Calculated properties

a single Ti adatom on monolayer MoTe2; rev-vdW-DF2 (remark: the same calculation in r2SCAN+rVV10 missed its lab check on barriers; a closer site of lower spin may have been missed); hopping diffusion barrier E_hop along the lowest-barrier direction 0.459 eV
rutile tin dioxide [P4₂/mnm], Nb-In pair (Nb_Sn–In_Sn), charge +1, spin 1/2, about Cs symmetry, nucleus: Nb with 6 O at 1.90 to 2.05 Å, part of the defect, 5.02 Å from the atom with the most spin; r²SCAN on HSE06 geometries (remark: not checked against measurements); eQV_zz/h of the ⁹³Nb nucleus 35.3 MHz
Ru(0001)-(2×2) with 0.25 ML of O in hcp sites, C atom (bonded to 3 H and C) of intact adsorbed HNEtMe, at a coverage of 0.99/nm²; r²SCAN on r²SCAN+rVV10 geometries (remark: the hole is probably overscreened in this small cell); C Bader charge (core-hole state, incl. hole charge) -1.10 e; Bader electrons gained by the adsorbate upon core-hole creation (overestimates the charge transfer) 0.30
gaseous MnCp(CO)(NH3), name: ammine(carbonyl)(cyclopentadienyl)manganese; B2GP-PLYP-D3(BJ)//ωB97X-D3(BJ) (remark: not checked against measurements; spin-contaminated); vertical detachment energy of the anion (weakly bound fragments) 0.99 eV
one CO2 molecule on free-standing monolayer h-BN with a triangular 16-atom hole (ten B and six N) whose 12 rim atoms are replaced by O, the relaxed defect's two sides differ, and one is called the upper, in its physisorption well on the way in from above; HSE06-D3(BJ) on r²SCAN+rVV10 geometries; computed gap between the highest occupied and lowest unoccupied states at Γ for a sheet supercell of 112 atoms 6.06 eV
GaSb (F-43m) with Mg on 1.56% of the Ga sites (2.7×10²⁰ cm⁻³), periodic array of neutral dopants, at the undoped r2SCAN+rVV10 lattice, no spin-orbit coupling; r²SCAN (remark: not checked against measurements); height of the L valley above the bottom of the conduction band in the pure host 0.194 eV; doping shift ΔEL − ΔEc of the CB valley at L relative to the band edge -0.009 eV; conduction valley offset ΔEΔ from the band edge at k/kX = 0.81 in the undoped crystal 0.558 eV; Δ-valley shift with respect to the CB edge due to doping (valley at 0.81 of Γ→X) -0.013 eV
interstitial H near the interface of amorphous ZrO2 on amorphous Al2O3, 4.2 Å into the amorphous ZrO2 from interface 2, bonded to 1 O at charge +1, bonded to 2 Zr at charge -2; r²SCAN (remark: one site in one model; one charge is only metastable; the glass itself may hold the carrier; the same calculation in HSE06 missed its lab check); ε(-1/-2) − E_VBM, a-ZrO₂ 4.01 eV
monoclinic ZrO2 [P21/c], Nb on Zr's site next to a vacancy of O, charge +2, spin 1/2, on the O site with 3 Zr at a mean 2.09 Å, about C1 symmetry, nucleus: O with 3 Zr at 2.07 to 2.11 Å, 3.64 Å from the atom with the most spin; HSE06; ¹⁷O isotropic hyperfine coupling constant -4.18 MHz; ¹⁷O dipolar hyperfine coupling T (A∥ = a_iso + 2T) -1.21 MHz; ¹⁷O quadrupole coupling constant -0.98 MHz; quadrupolar asymmetry parameter ηQ 0.81; atomic spin population (Voronoi partitioning) 0.015 electrons; s-orbital spin population in the atom's PAW sphere 0.001 electrons
SiO₂/Si₀.₇₅Ge₀.₂₅(001) strained to Si, O atom (bonded to 3 Si at 1.76 to 1.88 Å; 2.6 Å from the defect's centre; 1.6 Å into the Si0.75Ge0.25 from the interface) at interstitial H (charge +1; 0.4 Å into the amorphous SiO2 from the interface) in a stack; HSE06 (remark: one small model of the interface; the alloy is an ordered stand-in; includes a wider rearrangement of the stack); ground-state intrinsic atomic orbital charge q_IAO of O -0.79 e
ferroelectric lithium tantalate, Sc dopant on a Ta site; r²SCAN; unpaired-electron count n_unp at a net charge of +2 0.0; unpaired-electron count n_unp at a net charge of +1 1; unpaired-electron count n_unp at a net charge of 0 0.0; unpaired-electron count n_unp at a net charge of -1 1; unpaired-electron count n_unp at a net charge of -2 0.0
ferroelectric Pca2_1 ZrO₂(111) film sandwiched between Ru(0001) electrodes under short-circuit conditions, 6 cation planes thick, hcp Ru strained to fit the film, abrupt single-domain model, polarization counted from cubic fluorite, with 1 O added for each outermost cation at its top interface; LDA on r²SCAN+rVV10 geometries (remark: not checked against measurements); Δ[(φn,top + φn,bottom)/2] between polarization states (up − down) -0.28 eV; net energy change on reversing the polarization from down to up -0.43 J/m^2
α-cristobalite SiO₂(101) with 4.9 Q3 silanols (single Si-OH) per nm², reaction O-Cu(hfac)* + H2 → O-CuH* + Hhfac (co-reactant's ligand exchange; following O-H* + Cu(hfac)2 → O-Cu(hfac)* + Hhfac; the grafted Cu is bonded to one O of the surface), periodic surface cell, 1.63 nm²; ωB97M-V//r²SCAN+rVV10 (remark: not checked against measurements); reactant adsorption energy (negative if bound) -0.25 eV; reaction energy ΔE, separated reactants → separated products 1.42 eV; energy of reaction from isolated reactants to adsorbed products, before any product desorbs 0.96 eV; E_des of the gaseous product 0.47 eV
O vacancy in the interfacial region between Al₂O₃ and the As-terminated GaAs(001) substrate, 1.8 Å deep in a-Al₂O₃ from interface 1 (top As-terminated (001) surface of GaAs); HISS (remark: one site in one model; one charge is only metastable; the glass itself may hold the carrier; the same calculation in HSE06 missed its lab check); energy of the 0/-1 transition level relative to the valence-band edge of GaAs 1.68 eV; energy of the 0/-2 transition level relative to the valence-band edge of GaAs 1.67 eV; energy of the -1/-2 transition level relative to the valence-band edge of GaAs 1.67 eV
cubic BN (F-43m) with a 1.56% Mg fraction on the B sublattice (1.3×10²¹ cm⁻³), periodically repeated neutral dopants, lattice constants fixed at the undoped r2SCAN values, no SOC; LAK on r²SCAN geometries (remark: not checked against measurements; its carriers are neither clearly free nor bound); mag. moment/dopant 0.98 Bohr magnetons; magnetic moment of the magnesium atom 0.03 Bohr magnetons; spin moment on the atoms adjacent to Mg 0.37 Bohr magnetons
GeS₂ glass, one N2 molecule, at one cell's bottleneck, in a ring of 9 Ge and 9 S atoms, centred 2.42 Å from the nearest atom of the undisturbed glass, closest contact N to S 3.11 Å; rev-vdW-DF2 on r²SCAN+rVV10 geometries (remark: not checked against measurements; a learned potential made the glass; the energy may include a settling of the glass); permeation barrier (highest point on the lowest-barrier path through the glass, relative to the free gas) 0.29 eV; diffusion activation energy ED (maximum along the most favourable pathway through the glass, measured from the most stable site) 0.55 eV
amorphous In-Zn-O with In:Zn = 5:1, O atom (bonded to 4 In; 2.71 Å from the defect) at an O vacancy holding two H (charge 0; as two H on metals; the missing O was bonded to 3 In; nearest metals In at 1.8 Å, In at 2.2 Å, In at 2.3 Å, In at 3.1 Å and In at 3.3 Å); r²SCAN (remark: not checked against measurements; a learned potential made the glass; includes a lasting rearrangement of the glass; with the core hole its sign may differ); initial-state O 1s core-level binding energy shift relative to the O average in the defect-free film 0.27 eV; initial-state O 1s core-level binding energy shift relative to the same atom in the defect-free structure 0.25 eV
oxidation of the Si–H bond in the silicon cluster model Si(SiH₃)₂(OH)–H by aqueous H₂SO₅, 3 more explicit waters, c(etchant) = 1 mol/L, etchant preassembled, oxidation in multiple steps; ωB97M-V/C-PCM//B3LYP-D4 (remark: this method missed its lab check); Gibbs free energy of association of the separated reactants into the reactant complex at 25 °C 17.9 kJ mol⁻¹; Gibbs energy change at 25 °C on going from the separated reactants to transition state 1 (Si-O formation accompanied by 2 H transfers) 67.3 kJ mol⁻¹; ΔG(INT) vs. separated reactants (adduct, 25 °C) 39.1 kJ mol⁻¹; ΔG of TS2 relative to the separated reactants (H–O formation, Si–H and O–O cleavage, 2 H transfers, 25 °C) 119.5 kJ mol⁻¹; Gibbs free energy change from the separated reactants to the product complex at 25 °C -430.5 kJ mol⁻¹
gaseous CoCp(C2Me2)(CO), name: (2-butyne)(carbonyl)(cyclopentadienyl)cobalt; G0W0@ωB97X-D3(BJ)//ωB97X-D3(BJ) (remark: not checked against measurements); IE of occupied level 25, numbered from the top with degenerate levels merged 34.0 eV
perovskite KTaO₃ with 2 Ta replaced by Nb in a supercell of 8 formula units, one fully relaxed SQS supercell, Cm symmetry, apc ≤ bpc ≤ cpc; r²SCAN+rVV10 (remark: not checked against measurements); unit-cell edge length a 3.984 Å; b-axis lattice constant 3.984 Å; c-axis length 3.990 Å; volume per f.u. 63.33 Å^3; mean octahedron–anion–octahedron bond angle 177.2 °
As vacancy plus H close to the interface between Al₂O₃ and the cation-terminated (001) face of In₀.₅Ga₀.₅As, 2.0 Å inside In₀.₅Ga₀.₅As from interface 1, the cation-terminated top In₀.₅Ga₀.₅As (001) surface capped by Al₂O₃; HSE06 (remark: one site in one model; the passivant doesn't stay bonded at the defect; its depth differs with its charge; this method missed its lab check); Fermi-contact term A_iso for In-115, atom of highest spin density, q = +1 1497.6 MHz
polar Pca2₁ HfO₂ with cation-site fractions of 9.38% La and 9.38% V, fully relaxed Hf₂₆La₃V₃O₆₄ supercell, one special quasi-random structure; r²SCAN+rVV10 (remark: the polar phase is strongly distorted); mean static k value at fixed strain 29.2; static relative permittivity εr along the long axis a at constant strain 22.4; static relative permittivity εr along the b axis at constant strain 29.6; static dielectric constant along the polar c axis at fixed strain 35.6
single W adatom on Mo(110) with Mg in a quarter of its top layer; transition-state theory on PBEsol with r²SCAN+rVV10's prefactor (remark: not checked against measurements; the added element's arrangement is assumed); rate constant k_hop(25 °C) per path, easiest direction 1.3e-27 s⁻¹; rate constant k_hop(100 °C) per path, easiest direction 1.2e-19 s⁻¹; rate constant k_hop(250 °C) per path, easiest direction 1.5e-10 s⁻¹; rate constant k_hop(400 °C) per path, easiest direction 1.6e-05 s⁻¹
dissociative attachment of an electron to an isolated MoO₂Cl₂(thf) molecule to give atomic chlorine and a MoO₂Cl(thf)⁻ anion made up of loosely bound fragments, thf: tetrahydrofuran; B2GP-PLYP-D3(BJ)//ωB97X-D3(BJ) (remark: not checked against measurements; a ground state's spin is unsure); Eth (thermochemical, 0 K) 2.40 eV
otherwise hydrogen-terminated Si(110) surface, reaction C2H2(g) → C2H2* (addition to dangling bonds; one C atom bonds to each site) at two top atoms that face each other across a trough (bare Ge and bare Ge), periodic surface cell, 1.25 nm²; RPBE//r²SCAN+rVV10 (remark: not checked against measurements); reactant adsorption energy (negative if bound) 0.09 eV; energy of the product relative to the separated reactants -1.46 eV